{"formula": "α-cristobalite SiO2(101) at a single-silanol coverage of 4.9 groups/nm²", "case": "etch step (*O)2(*S)SiF + CH3F(g) → (*O)2SiF2 + *S(CH3) (CH3F breaking the Si-S back bond; S in place of one of the site's O neighbours), 1.63 nm² cell", "xc": "RPBE//r2SCAN+rVV10", "remark": "not checked against measurements", "reactant adsorption energy (negative if bound) [eV]": -0.03, "reaction energy at the most favourable site found (product relative to separated reactants) [eV]": 0.35}
{"formula": "Si0.5Ge0.5(100)(2×1) with two H per dimer (one on each atom)", "case": "etch step (*GeH)(*Si)2Si(OH) + H2O(g) → (*Si)2Si(OH)2 + *GeH2 (H2O breaking the Si-Ge dimer bond), at the Si that starts bonded to O at 1.66, Si at 2.35, Si at 2.36 and Ge at 2.47 Å, whose 2.47 Å bond breaks, 1.22 nm² cell", "xc": "rev-vdW-DF2//r2SCAN+rVV10", "remark": "not checked against measurements; one random arrangement of the alloy", "reactant adsorption energy (negative if bound) [eV]": -0.41, "reaction energy from separated reactants to product [eV]": -0.89}
{"formula": "Si(001)-(2×1):H surface, apart from the reacting sites", "case": "reaction B2H6(g) → BH3* + BH3(g) (dissociative adsorption; one BH3 stays on the Si atom) at the two atoms of one dimer (bare Si and bare P), 2.36 nm² cell", "xc": "rev-vdW-DF2//r2SCAN+rVV10", "remark": "not checked against measurements", "adsorption energy before reaction (negative if bound) [eV]": -0.24, "ΔE_rxn from the separated reactants to the separated products [eV]": 1.04, "reaction energy ΔE, separated reactants → separated products, at the most favorable site found [eV]": 0.74}
{"formula": "otherwise H-terminated Si(001)-(2×1) with nonrebonded SB steps", "case": "reaction BH3(g) → BH2* + H* (dissociative adsorption) at two neighbouring atoms of a step's edge (bare Si and bare Si), 4.73 nm² cell", "xc": "r2SCAN+rVV10", "remark": "not checked against measurements", "adsorption energy before reaction (negative if bound) [eV]": -1.08, "reaction energy relative to the separated reactants [eV]": -2.06}